DFT results

We ran r²SCAN on an O atom (bonded to 2 In, 1 Ga and 1 Zn; 3.89 Å from the defect) at an O vacancy holding one H (charge -1; as H on metal; the missing O was bonded to 3 Ga and 1 Zn; nearest metals Ga at 1.5 Å, Ga at 1.8 Å, Zn at 2.2 Å, Ga at 2.4 Å and Zn at 3.4 Å) in non-crystalline In–Ga–Zn oxide with [In]:[Ga]:[Zn] = 1:4:1 (remark: not checked against measurements; a learned potential made the glass; it may ionize in a larger cell; metals trap two of the electrons, and in HSE06 such forms are almost never as stable as charge +1; without the cell's charged background, about 0.2 eV higher per unit of positive charge; with the core hole its sign may differ) and found that its O 1s binding energy shift in the initial-state approximation, relative to the O mean in the pristine film is -0.13 eV and its initial-state O 1s core-level shift (CLS) from the same atom's binding energy in the pristine structure is 0.04 eV.
When a C atom (bonded to H, 2 C and Ru; C-C 1.44 to 1.47 Å, C-Ru 2.24 Å) of intact adsorbed (benzene)(1,3-cyclohexadiene)ruthenium on bare W(110) (coverage 0.88 per nm²) is calculated with PBEsol ΔSCF on r2SCAN+rVV10 geometries (remark: not checked against measurements; partly dissociated, with a bond stretched by over 18%), the core-level C 1s binding-energy shift (relative to C bonded to H, 2 C and Ru in gaseous Ru(C6H6)(chd), 1.42, 1.43 and 2.13 Å from its heavy neighbours, after adding the adsorbate-free surface's work function) is -0.47 eV.
When Sc on Ga's site at the threading edge (a-type) dislocation in GaN (P63mc) (Burgers vector 1/3⟨11-20⟩, line along [0001], glide plane (1-100), core structure: 8 ring, one defect per 10.4 Å of line) is calculated with r²SCAN (remark: this method missed its lab check in Si; the clean core has a lower form, which was corrected for; the core shifts or is rebuilt, so it depends on the defects' spacing), the binding energy to the dislocation in charge state 0 (positive = attractive) is 1.80 eV.
When MoOCl4 adsorbed on Si-terminated tetragonal MoSi2(112) precovered with 6.5 CH3 per nm² (1.24 nm² cell) is calculated with rev-vdW-DF2 (remark: this method missed its lab check on clean surfaces; the surface itself rearranges; the layer rearranges into a higher form than its reference, and a lower one may exist; an adsorbed state may be short-lived; it may split as it lands; the layer has a lower arrangement that the search missed; may include a further rebuilding of the surface), the change in adsorbate binding energy from the clean surface (positive = weakened, negative = strengthened) is 1.40 eV.